Calculations on nickel digermanide [Cmce] with DFT-r2SCAN yield a formation energy per atom of -0.1 eV per atom. Calculations on Y₃GaSi₃ [Imm2] with DFT-r2SCAN yield a formation energy per atom of -0.8 eV per atom.